Simulation summary

Crystal & Space group & System & Functional & Result \\
\hline
SrNi2Ir3 & P6/mmm & (21-30) surface, no spin & r²SCAN & E_surf 2.03 J/m² \\
Th3Ni & Cmcm & - & r2SCAN+rVV10 & ΔEf -0.21 eV/atom \\